Calculated properties

| crystal | symmetry | system | method | result |
|---|---|---|---|---|
| LaRhSi | No. 198 | Sn_Si defect, substitution level 1/8 | AM05 | density of electronic states g(E) within roughly 0.4 eV on either side of the Fermi level 0.489 states/eV per atom |
| Ba2CaMoO6 | No. 12 | (010) facet, 8.8 Å thick film | HSE06 | ionization potential 6.12 eV |